| Compound | System | Theory | Remark | ΔE vs. AbbA BccB stacking [meV per unit cell] | Interlayer distance between facing atomic planes [angstrom] |
|---|---|---|---|---|---|
| bilayer of GaSe-type GaInS2 (S-Ga-In-S from the bottom) on GaSe midway between AbbA BccB and AbbA CaaC stacking | sites lettered from the bottom, anions in capitals, strained to a common lattice | optB86b-vdW | not checked against measurements; sensitive to the choice of valence shells | 16.60 | 3.253 |